An O atom (bonded to 2 In and 1 Zn; 3.45 Å from the defect) at an O vacancy with one H 3.2 Å away (charge -1; as H on metal; the missing O was bonded to 3 In and 1 Ga; the metals nearest to the vacant site are Zn at 1.4 Å, In at 1.8 Å, In at 2.3 Å, Ga at 3.0 Å and Ga at 3.5 Å) in low-density a-InGaZnO₄ (ρ = 5.53 g/cm³) was studied in r²SCAN (remark: not checked against measurements; a learned potential made the glass; metals trap two of the electrons, and in HSE06 such forms are almost never as stable as charge +1; includes a lasting rearrangement of the glass; without the cell's charged background, about 0.2 eV higher per unit of positive charge; with the core hole its sign may differ), where its O 1s BE shift (initial state only) vs. mean O BE of the defect-free film equals -0.48 eV and its initial-state O 1s core-level shift (CLS) from the same atom's binding energy in the pristine structure equals 0.02 eV.

Within r²SCAN, an O atom (bonded to 4 Ga; 3.78 Å from the defect) at interstitial H (charge -1; as a hydroxyl; nearest metals Ga at 2.6 Å, Ga at 2.6 Å, Ga at 2.8 Å, Ga at 3.4 Å and Zn at 3.4 Å) in amorphous multicomponent oxide with In, Ga and Zn cations in a mole ratio of 2:3:1 (remark: not checked against measurements; a learned potential made the glass; it may ionize in a larger cell; metals trap two of the electrons, and in HSE06 such forms are almost never as stable as charge +1; without the cell's charged background, about 0.2 eV higher per unit of positive charge; with the core hole its sign may differ) is found to have an O 1s BE shift (initial state only) vs. mean O BE of the defect-free film of 0.19 eV and an initial-state O 1s core-level shift (CLS) from the same atom's binding energy in the pristine structure of 0.03 eV.

An O atom (bonded to 2 In, 1 Ga and 1 Zn; 3.28 Å from the defect) at interstitial H (charge +1; as a hydroxyl; nearest metals In at 2.5 Å, In at 2.6 Å, In at 2.7 Å, Ga at 2.7 Å and Zn at 3.0 Å) in amorphous multicomponent oxide with In, Ga and Zn cations in a mole ratio of 5:1:6 was studied in r²SCAN (remark: not checked against measurements; a learned potential made the glass; without the cell's charged background, about 0.2 eV higher per unit of positive charge; with the core hole its sign may differ), where its O 1s BE shift (initial state only) vs. mean O BE of the defect-free film equals -0.30 eV and its initial-state O 1s core-level shift (CLS) from the same atom's binding energy in the pristine structure equals -0.38 eV.

Within r²SCAN, an O atom (bonded to 1 In and 2 Ga; 3.99 Å from the defect) at an O vacancy holding two H (charge +2; as one H on metal and a hydroxyl; the missing O was bonded to 1 In and 2 Ga; nearest metals Ga at 1.8 Å, Ga at 1.9 Å, In at 2.5 Å, Ga at 3.2 Å and Ga at 3.6 Å) in amorphous oxide of In and Ga in the atomic ratio 1:5 (remark: not checked against measurements; a learned potential made the glass; without the cell's charged background, about 0.2 eV higher per unit of positive charge; with the core hole its sign may differ) is found to have an O 1s BE shift (initial state only) vs. mean O BE of the defect-free film of -0.18 eV and an initial-state O 1s core-level shift (CLS) from the same atom's binding energy in the pristine structure of 0.05 eV.

An O atom (bonded to 2 Ga and 1 Zn; 3.63 Å from the defect) at interstitial H (charge +1; as a hydroxyl; nearest metals Ga at 2.3 Å, Zn at 2.4 Å, Zn at 2.8 Å, Ga at 3.0 Å and Ga at 3.3 Å) in amorphous oxide of Ga and Zn in the atomic ratio 5:1 was studied in r²SCAN (remark: not checked against measurements; a learned potential made the glass; without the cell's charged background, about 0.2 eV higher per unit of positive charge; with the core hole its sign may differ), where its O 1s BE shift (initial state only) vs. mean O BE of the defect-free film equals 0.34 eV and its initial-state O 1s core-level shift (CLS) from the same atom's binding energy in the pristine structure equals 0.06 eV.

An O atom (bonded to 3 In and 1 Zn; 3.92 Å from the defect) at two interstitial H from a split H2 (charge 0; as one H on metal and a hydroxyl; the metals nearest to either H are In at 1.8 Å, Zn at 2.3 Å, Zn at 2.4 Å, In at 2.8 Å and In at 2.8 Å) in amorphous oxide of In and Zn in the atomic ratio 5:1 was studied in r²SCAN (remark: not checked against measurements; a learned potential made the glass; with the core hole its sign may differ), where its O 1s BE shift (initial state only) vs. mean O BE of the defect-free film equals 0.50 eV and its initial-state O 1s core-level shift (CLS) from the same atom's binding energy in the pristine structure equals -0.12 eV.

Within r²SCAN, an O atom (bonded to 3 In; 2.70 Å from the defect) at interstitial H (charge -1; as a hydroxyl; nearest metals Ga at 2.6 Å, In at 2.7 Å, In at 2.9 Å, In at 2.9 Å and Ga at 2.9 Å) in amorphous oxide of In and Ga in the atomic ratio 1:1 (remark: not checked against measurements; a learned potential made the glass; metals trap two of the electrons, and in HSE06 such forms are almost never as stable as charge +1; without the cell's charged background, about 0.2 eV higher per unit of positive charge; with the core hole its sign may differ) is found to have an O 1s BE shift (initial state only) vs. mean O BE of the defect-free film of -0.41 eV and an initial-state O 1s core-level shift (CLS) from the same atom's binding energy in the pristine structure of 0.02 eV.

An O atom (bonded to 2 Ga and 1 Zn; 3.63 Å from the defect) at an O vacancy holding one H (charge +1; as H on metal; the missing O was bonded to 2 Ga and 1 Zn; nearest metals Ga at 1.8 Å, Zn at 2.0 Å, Ga at 2.8 Å, Zn at 3.3 Å and Ga at 3.5 Å) in amorphous multicomponent oxide with In, Ga and Zn cations in a mole ratio of 1:3:2 was studied in r²SCAN (remark: not checked against measurements; a learned potential made the glass; includes a lasting rearrangement of the glass; without the cell's charged background, about 0.2 eV higher per unit of positive charge; with the core hole its sign may differ), where its O 1s BE shift (initial state only) vs. mean O BE of the defect-free film equals -0.01 eV and its initial-state O 1s core-level shift (CLS) from the same atom's binding energy in the pristine structure equals 0.04 eV.

An O atom (bonded to 4 In; 3.95 Å from the defect) at an O vacancy holding two H (charge +2; as one H on metal and a hydroxyl; the missing O was bonded to 4 In; nearest metals In at 2.1 Å, In at 2.1 Å, In at 2.4 Å, In at 2.6 Å and In at 3.5 Å) in amorphous In₂O₃ was studied in r²SCAN (remark: not checked against measurements; a learned potential made the glass; without the cell's charged background, about 0.2 eV higher per unit of positive charge; with the core hole its sign may differ), where its O 1s BE shift (initial state only) vs. mean O BE of the defect-free film equals 0.42 eV and its initial-state O 1s core-level shift (CLS) from the same atom's binding energy in the pristine structure equals 0.08 eV.

An O atom (bonded to 2 Ga and 1 Zn; 3.23 Å from the defect) at an O vacancy holding two H (charge +2; as one H on metal and a hydroxyl; the missing O was bonded to 2 Ga and 1 Zn; nearest metals Ga at 1.6 Å, Zn at 2.7 Å, Ga at 2.8 Å, Ga at 2.8 Å and Ga at 3.1 Å) in amorphous multicomponent oxide with In, Ga and Zn cations in a mole ratio of 1:2:1 was studied in r²SCAN (remark: not checked against measurements; a learned potential made the glass; without the cell's charged background, about 0.2 eV higher per unit of positive charge; with the core hole its sign may differ), where its O 1s BE shift (initial state only) vs. mean O BE of the defect-free film equals -0.03 eV and its initial-state O 1s core-level shift (CLS) from the same atom's binding energy in the pristine structure equals 0.08 eV.

An O atom (bonded to 4 In; 2.88 Å from the defect) at an O vacancy holding two H (charge +2; as one H on metal and a hydroxyl; the missing O was bonded to 3 In; nearest metals In at 2.1 Å, In at 2.1 Å, In at 2.2 Å, In at 3.0 Å and In at 3.5 Å) in amorphous multicomponent oxide with In, Ga and Zn cations in a mole ratio of 4:1:1 was studied in r²SCAN (remark: not checked against measurements; a learned potential made the glass; the structure isn't a minimum in HSE06; without the cell's charged background, about 0.2 eV higher per unit of positive charge; with the core hole its sign may differ), where its O 1s BE shift (initial state only) vs. mean O BE of the defect-free film equals 0.27 eV and its initial-state O 1s core-level shift (CLS) from the same atom's binding energy in the pristine structure equals 0.21 eV.

An O atom (bonded to 1 In and 3 Zn; 3.33 Å from the defect) at an O vacancy (charge 0; the missing O was bonded to 4 Zn; nearest metals Zn at 1.4 Å, Zn at 1.6 Å, Zn at 1.7 Å, Zn at 2.3 Å and Zn at 3.1 Å) in amorphous In-Zn oxide (In:Zn = 1:2) was studied in r²SCAN (remark: not checked against measurements; a learned potential made the glass; with the core hole its sign may differ), where its O 1s BE shift (initial state only) vs. mean O BE of the defect-free film equals -0.31 eV and its initial-state O 1s core-level shift (CLS) from the same atom's binding energy in the pristine structure equals 0.07 eV.

Within r²SCAN, an O atom (bonded to 2 In and 1 Ga; 2.90 Å from the defect) at interstitial H (charge -1; as a hydroxyl; nearest metals Zn at 2.4 Å, Zn at 2.5 Å, In at 2.7 Å, In at 2.9 Å and In at 3.0 Å) in amorphous multicomponent oxide with In, Ga and Zn cations in a mole ratio of 2:1:2 (remark: not checked against measurements; a learned potential made the glass; it may ionize in a larger cell; metals trap two of the electrons, and in HSE06 such forms are almost never as stable as charge +1; includes a lasting rearrangement of the glass; without the cell's charged background, about 0.2 eV higher per unit of positive charge; with the core hole its sign may differ) is found to have an O 1s BE shift (initial state only) vs. mean O BE of the defect-free film of -0.18 eV and an initial-state O 1s core-level shift (CLS) from the same atom's binding energy in the pristine structure of -0.26 eV.

An O atom (bonded to 3 In; 3.23 Å from the defect) at interstitial H (charge +1; as a hydroxyl; nearest metals Ga at 2.4 Å, Zn at 2.7 Å, In at 2.7 Å, Ga at 2.8 Å and In at 3.2 Å) in amorphous multicomponent oxide with In, Ga and Zn cations in a mole ratio of 3:2:1 was studied in r²SCAN (remark: not checked against measurements; a learned potential made the glass; without the cell's charged background, about 0.2 eV higher per unit of positive charge; with the core hole its sign may differ), where its O 1s BE shift (initial state only) vs. mean O BE of the defect-free film equals -0.17 eV and its initial-state O 1s core-level shift (CLS) from the same atom's binding energy in the pristine structure equals -0.05 eV.

Within r²SCAN, an O atom (bonded to 3 Ga; 3.50 Å from the defect) at interstitial H (charge -1; as a hydroxyl; nearest metals Ga at 2.4 Å, Ga at 2.5 Å, Ga at 2.6 Å, Ga at 2.8 Å and Zn at 3.0 Å) in amorphous oxide of Ga and Zn in the atomic ratio 2:1 (remark: not checked against measurements; a learned potential made the glass; metals trap two of the electrons; includes a lasting rearrangement of the glass; without the cell's charged background, about 0.2 eV higher per unit of positive charge; with the core hole its sign may differ) is found to have an O 1s BE shift (initial state only) vs. mean O BE of the defect-free film of 0.28 eV and an initial-state O 1s core-level shift (CLS) from the same atom's binding energy in the pristine structure of -0.53 eV.

Within r²SCAN, an O atom (bonded to 1 Ga and 2 Zn; 3.93 Å from the defect) at an O vacancy with one H 2.9 Å away (charge -1; as H on metal; the missing O was bonded to 1 Ga and 2 Zn; the metals nearest to the vacant site are Ga at 1.5 Å, Zn at 1.7 Å, Zn at 1.8 Å, Zn at 2.7 Å and Ga at 3.3 Å) in amorphous In-Ga-Zn oxide (In:Ga:Zn = 1:3:6) (remark: not checked against measurements; a learned potential made the glass; metals trap two of the electrons, and in HSE06 such forms are almost never as stable as charge +1; without the cell's charged background, about 0.2 eV higher per unit of positive charge; with the core hole its sign may differ) is found to have an O 1s BE shift (initial state only) vs. mean O BE of the defect-free film of 0.17 eV and an initial-state O 1s core-level shift (CLS) from the same atom's binding energy in the pristine structure of -0.16 eV.

An O atom (bonded to 4 In; 3.71 Å from the defect) at an O vacancy (charge +2; the missing O was bonded to 2 In and 1 Ga; nearest metals Ga at 2.0 Å, In at 2.3 Å, In at 2.6 Å, Ga at 2.9 Å and Ga at 3.7 Å) in amorphous oxide of In and Ga in the atomic ratio 2:1 was studied in r²SCAN (remark: not checked against measurements; a learned potential made the glass; without the cell's charged background, about 0.2 eV higher per unit of positive charge; with the core hole its sign may differ), where its O 1s BE shift (initial state only) vs. mean O BE of the defect-free film equals -0.34 eV and its initial-state O 1s core-level shift (CLS) from the same atom's binding energy in the pristine structure equals 0.21 eV.

Within r²SCAN, an O atom (bonded to 1 Ga and 2 Zn; 2.74 Å from the defect) at interstitial H (charge +1; as a hydroxyl; nearest metals Ga at 2.4 Å, Zn at 2.5 Å, Ga at 2.6 Å, Zn at 3.1 Å and Zn at 3.1 Å) in amorphous oxide of Ga and Zn in the atomic ratio 1:1 (remark: not checked against measurements; a learned potential made the glass; includes a lasting rearrangement of the glass; without the cell's charged background, about 0.2 eV higher per unit of positive charge; with the core hole its sign may differ) is found to have an O 1s BE shift (initial state only) vs. mean O BE of the defect-free film of -0.32 eV and an initial-state O 1s core-level shift (CLS) from the same atom's binding energy in the pristine structure of 0.01 eV.

An O atom (bonded to 2 In and 2 Zn; 3.26 Å from the defect) at interstitial H (charge +1; as a hydroxyl; nearest metals Zn at 2.5 Å, Zn at 2.5 Å, In at 2.7 Å, In at 2.7 Å and In at 2.7 Å) in amorphous multicomponent oxide with In, Ga and Zn cations in a mole ratio of 1:1:2 was studied in r²SCAN (remark: not checked against measurements; a learned potential made the glass; includes a lasting rearrangement of the glass; without the cell's charged background, about 0.2 eV higher per unit of positive charge; with the core hole its sign may differ), where its O 1s BE shift (initial state only) vs. mean O BE of the defect-free film equals -0.25 eV and its initial-state O 1s core-level shift (CLS) from the same atom's binding energy in the pristine structure equals 0.06 eV.

Within r²SCAN, an O atom (bonded to 3 In; 3.81 Å from the defect) at an O vacancy holding one H (charge +1; as H on metal; the missing O was bonded to 4 In; nearest metals In at 2.0 Å, In at 2.2 Å, In at 2.4 Å, In at 2.6 Å and In at 3.3 Å) in amorphous oxide of In and Ga in the atomic ratio 3:1 (remark: not checked against measurements; a learned potential made the glass; without the cell's charged background, about 0.2 eV higher per unit of positive charge; with the core hole its sign may differ) is found to have an O 1s BE shift (initial state only) vs. mean O BE of the defect-free film of -0.18 eV and an initial-state O 1s core-level shift (CLS) from the same atom's binding energy in the pristine structure of 0.00 eV.

Within r²SCAN, an O atom (bonded to 3 In and 1 Zn; to 4 In without the defect; 2.92 Å from the defect) at an O vacancy holding two H (charge 0; as two H on metals; the missing O was bonded to 4 In; nearest metals In at 1.9 Å, In at 2.1 Å, In at 2.4 Å, In at 2.6 Å and In at 3.4 Å) in amorphous In-Zn oxide (In:Zn = 2:1) (remark: not checked against measurements; a learned potential made the glass; with the core hole its sign may differ) is found to have an O 1s BE shift (initial state only) vs. mean O BE of the defect-free film of -0.23 eV and an initial-state O 1s core-level shift (CLS) from the same atom's binding energy in the pristine structure of -0.17 eV.

An O atom (bonded to 1 In, 1 Ga and 1 Zn; 2.86 Å from the defect) at an O vacancy (charge +2; the missing O was bonded to 1 In, 2 Ga and 1 Zn; nearest metals Zn at 2.2 Å, Ga at 2.3 Å, Ga at 2.4 Å, In at 2.5 Å and Zn at 3.4 Å) in amorphous multicomponent oxide with In, Ga and Zn cations in a mole ratio of 3:1:2 was studied in r²SCAN (remark: not checked against measurements; a learned potential made the glass; without the cell's charged background, about 0.2 eV higher per unit of positive charge; with the core hole its sign may differ), where its O 1s BE shift (initial state only) vs. mean O BE of the defect-free film equals 0.14 eV and its initial-state O 1s core-level shift (CLS) from the same atom's binding energy in the pristine structure equals 0.42 eV.

Within r²SCAN, an O atom (bonded to 1 In and 2 Ga; 2.44 Å from the defect) at an O vacancy holding one H (charge +1; as H on metal; the missing O was bonded to 2 Ga and 1 Zn; nearest metals Ga at 1.7 Å, Ga at 2.2 Å, Zn at 2.7 Å, Ga at 2.9 Å and Ga at 3.5 Å) in amorphous multicomponent oxide with In, Ga and Zn cations in a mole ratio of 1:4:1 (remark: not checked against measurements; a learned potential made the glass; without the cell's charged background, about 0.2 eV higher per unit of positive charge; with the core hole its sign may differ) is found to have an O 1s BE shift (initial state only) vs. mean O BE of the defect-free film of 0.38 eV and an initial-state O 1s core-level shift (CLS) from the same atom's binding energy in the pristine structure of 0.58 eV.

An O atom (bonded to 2 In and 1 Zn; to 2 In and 2 Zn without the defect; 1.55 Å from the defect) at interstitial H (charge +1; as a hydroxyl; nearest metals Zn at 2.3 Å, Zn at 2.4 Å, Zn at 2.5 Å, Zn at 2.6 Å and Zn at 3.1 Å) in amorphous oxide of In and Zn in the atomic ratio 1:5 was studied in r²SCAN (remark: not checked against measurements; a learned potential made the glass; without the cell's charged background, about 0.2 eV higher per unit of positive charge; with the core hole its sign may differ), where its O 1s BE shift (initial state only) vs. mean O BE of the defect-free film equals 0.14 eV and its initial-state O 1s core-level shift (CLS) from the same atom's binding energy in the pristine structure equals 0.07 eV.

Within r²SCAN, an O atom (bonded to 3 Ga; 2.10 Å from the defect) at interstitial H (charge -1; as a hydroxyl; nearest metals Ga at 2.4 Å, Ga at 2.5 Å, Ga at 2.8 Å, Ga at 3.0 Å and Ga at 3.0 Å) in amorphous Ga₂O₃ (remark: not checked against measurements; a learned potential made the glass; metals trap two of the electrons; includes a lasting rearrangement of the glass; without the cell's charged background, about 0.2 eV higher per unit of positive charge; with the core hole its sign may differ) is found to have an O 1s BE shift (initial state only) vs. mean O BE of the defect-free film of 0.46 eV and an initial-state O 1s core-level shift (CLS) from the same atom's binding energy in the pristine structure of 0.07 eV.

An O atom (bonded to 3 Ga; 3.78 Å from the defect) at interstitial H (charge +1; as a hydroxyl; nearest metals Ga at 2.4 Å, Ga at 2.5 Å, In at 3.0 Å, Ga at 3.2 Å and Ga at 3.3 Å) in amorphous oxide of In and Ga in the atomic ratio 1:2 was studied in r²SCAN (remark: not checked against measurements; a learned potential made the glass; includes a lasting rearrangement of the glass; without the cell's charged background, about 0.2 eV higher per unit of positive charge; with the core hole its sign may differ), where its O 1s BE shift (initial state only) vs. mean O BE of the defect-free film equals 0.33 eV and its initial-state O 1s core-level shift (CLS) from the same atom's binding energy in the pristine structure equals 0.13 eV.

An O atom (bonded to 1 In and 3 Zn; 1.75 Å from the defect) at an O vacancy (charge +2; the missing O was bonded to 2 In and 2 Zn; nearest metals Zn at 1.8 Å, In at 2.6 Å, Zn at 2.6 Å, In at 2.7 Å and In at 3.4 Å) in amorphous multicomponent oxide with In, Ga and Zn cations in a mole ratio of 2:1:3 was studied in r²SCAN (remark: not checked against measurements; a learned potential made the glass; includes a lasting rearrangement of the glass; without the cell's charged background, about 0.2 eV higher per unit of positive charge; with the core hole its sign may differ), where its O 1s BE shift (initial state only) vs. mean O BE of the defect-free film equals 0.31 eV and its initial-state O 1s core-level shift (CLS) from the same atom's binding energy in the pristine structure equals -0.19 eV.

Within r²SCAN, interstitial H (charge -1; with two electrons trapped on metals) in amorphous In-Ga-Zn oxide (In:Ga:Zn = 3:1:1) (remark: not checked against measurements; a learned potential made the glass; without the cell's charged background, about 0.2 eV higher per unit of positive charge; with the core hole its sign may differ; most sites may ionize in a larger cell; some sites aren't minima in HSE06; most sites include a lasting rearrangement of the glass; most sites are probably less stable than at charge +1) is found to have an O 1s core-level shift ΔE_B in the initial-state approximation, averaged over O within 4 Å of the defect excluding hydroxyl groups and referenced to those atoms without the defect (mean value for 33 sites) of -0.05 eV, a lowest of 33 per-site averages of the initial-state O 1s XPS binding energy shift for non-hydroxyl oxygen within 4 Å of the defect, with respect to the same atoms in its absence of -0.21 eV and an initial-state ΔE_B(O 1s) (mean for non-hydroxyl O within 4 Å of the defect, referenced to the same atoms in the defect-free cell, highest of 33 sites) of 0.29 eV.

An O atom (bonded to 3 In and 1 Zn; 3.03 Å from the defect) at an O vacancy holding one H (charge -1; as H on metal; the missing O was bonded to 1 In and 2 Zn; nearest metals Zn at 1.7 Å, In at 1.9 Å, Zn at 2.0 Å, Zn at 3.1 Å and Zn at 3.4 Å) in amorphous In-Zn oxide (In:Zn = 1:1) was studied in r²SCAN (remark: not checked against measurements; a learned potential made the glass; it may ionize in a larger cell; metals trap two of the electrons, and in HSE06 such forms are almost never as stable as charge +1; without the cell's charged background, about 0.2 eV higher per unit of positive charge; with the core hole its sign may differ), where its O 1s BE shift (initial state only) vs. mean O BE of the defect-free film equals -0.17 eV and its initial-state O 1s core-level shift (CLS) from the same atom's binding energy in the pristine structure equals -0.09 eV.

An O atom (bonded to 1 Ga and 2 Zn; to 1 Ga and 3 Zn without the defect; 2.84 Å from the defect) at an O vacancy (charge 0; the missing O was bonded to 1 Ga and 3 Zn; nearest metals Zn at 1.6 Å, Ga at 1.6 Å, Zn at 2.4 Å, Zn at 2.4 Å and Ga at 3.2 Å) in amorphous oxide of Ga and Zn in the atomic ratio 1:5 was studied in r²SCAN (remark: not checked against measurements; a learned potential made the glass; with the core hole its sign may differ), where its O 1s BE shift (initial state only) vs. mean O BE of the defect-free film equals 0.07 eV and its initial-state O 1s core-level shift (CLS) from the same atom's binding energy in the pristine structure equals -0.10 eV.

Within r²SCAN, an O atom (bonded to 2 In and 2 Zn; 2.38 Å from the defect) at interstitial H (charge -1; as H on metal; nearest metals Zn at 1.7 Å, Zn at 1.8 Å, Zn at 2.4 Å, Zn at 3.0 Å and Zn at 3.3 Å) in amorphous oxide of In and Zn in the atomic ratio 1:3 (remark: not checked against measurements; a learned potential made the glass; it may ionize in a larger cell; usually not the lowest form at this charge; without the cell's charged background, about 0.2 eV higher per unit of positive charge; with the core hole its sign may differ) is found to have an O 1s BE shift (initial state only) vs. mean O BE of the defect-free film of -0.25 eV and an initial-state O 1s core-level shift (CLS) from the same atom's binding energy in the pristine structure of -0.21 eV.